Simulation summary

O1-CoO2 (space group P-3m1)
functional: rev-vdW-DF2
remark: not checked against measurements; has imaginary modes; open d shells are described poorly without a U
ΔHf(298 K) from Co(s) and O2(g, 1 bar), harmonic approximation: -0.981 eV/atom

Hf7P4 (space group C2/m)
functional: optB88-vdW//rev-vdW-DF2
remark: not checked against measurements
ΔHf(298 K) from Hf(s) and P(s, black), harmonic approximation: -1.057 eV/atom

Nb12O29 (space group C2/m)
functional: r2SCAN+rVV10//rev-vdW-DF2
remark: not checked against measurements; has imaginary modes; open d shells are described poorly without a U
ΔHf(298 K) from Nb(s) and O2(g, 1 bar), harmonic approximation: -2.893 eV/atom

α-WCl6
functional: RPBE//rev-vdW-DF2
remark: not checked against measurements; has imaginary modes
ΔHf(298 K) from W(s) and Cl2(g, 1 bar), harmonic approximation: -0.774 eV/atom